DFT results

| Crystal | Symmetry | Method | Specific heat at constant volume at 298 K [J/(g K)] |
|---|---|---|---|
| orthorhombic Sr3VO6 | Cmc21 | DFT-r2SCAN | 0.493 |
| rhombohedral CrSb3(PO4)6 | R3 | r2SCAN+U | 0.542 |
| PbBiVO5 | P-1 | DFT-r2SCAN | 0.291 |
| monoclinic Ba3Sn2S7 | P21/c | r2SCAN+rVV10 | 0.318 |
| M-fergusonite DyTaO4 | - | DFT-r2SCAN | 0.278 |
| orthorhombic NaSCN | Pnma | DFT-r2SCAN | 0.952 |
| orthorhombic SbO(AsO4) | P212121 | DFT-r2SCAN | 0.442 |
| orthorhombic Ca3SbP | Pmmn | r2SCAN+rVV10 | 0.431 |
| orthorhombic Sr2C3 | Fdd2 | DFT-r2SCAN | 0.443 |
| SnO(SO4) | C2/c | DFT-r2SCAN | 0.494 |
| MgGa2SnN4 | I-42m | DFT-r2SCAN | 0.422 |
| Ag2B2SeS3 | C2 | DFT-r2SCAN | 0.398 |
| Na3NpO4(OH)2·2H2O | P21/c | DFT-r2SCAN | 0.629 |
| Cs2KRhF6 | Fm-3m | DFT-r2SCAN | 0.424 |
| rhombohedral KTl2UI6 | R3 | r2SCAN+U | 0.171 |
| orthorhombic Ca5Al2Si2N8 | Pbcn | DFT-r2SCAN | 0.711 |